- amorphous Al2O3 with 7.2 F per nm², surface Al atom (bonded to 4 O and F, and to F of the adsorbate; 1.8 Å below the adsorbate-free surface's top heavy atom) beside intact adsorbed NF3, coverage 0.90 per nm²: HSE06 ΔSCF on r2SCAN+rVV10 geometries (remark: its lab check passed, but had no case like this; one small patch, and a learned potential made the glass; the surface is metastable, as it has a lower form; partly dissociated, with a bond stretched by over 18%; its calibration, in a metal, may not carry over; at best metastable, as a reacted form is lower) BE(Al 2p3/2) relative to E_vac of the surface prior to adsorption (single-line experimental calibration) 82.08 eV
- bare, unpassivated (110) RuAl, surface Al atom (bonded to 6 Ru and 3 Al, and to Cl of the adsorbate; level with the adsorbate-free surface's top heavy atom; one of 2 alike) beside reacted WCl5 (split into Cl3W (on Al and Ru) and 2 × Cl (on Al and Ru)), at a coverage of 1.00/nm²: PBEsol ΔSCF on r2SCAN+rVV10 geometries (remark: its lab check passed, but had no case like this; its calibration, in a metal, may not carry over; other products may be lower) Al 2p3/2 core-level binding energy (CLBE, Fermi-level reference, aligned to one measured peak) 72.29 eV